{"formula": "yellow-phase CsSnI3", "sg": "Pnma", "xc": "r2SCAN+rVV10", "electron effective mass m* [mₑ]": 0.64}
{"formula": "zircon-type lutetium(III) phosphate", "sg": "I41/amd, tetragonal", "xc": "DFT (r2SCAN)", "electron effective mass m* [mₑ]": 0.48}